Calculated properties

compound & space group & case & method & result \\
\hline
MAX-phase GaNb₂C & - & Si incorporated on the Ga sublattice (Si_Ga), 1 of 8 replaced & DFT (PBEsol) & mean density of states in a window of roughly ±0.4 eV centred on E_F 0.403 states/eV per atom \\
Ga₂AgAu₄La & R-3m & (11-20)-oriented surface, 6.7 Å slab & DFT (r2SCAN) & vacuum work function 4.1 eV \\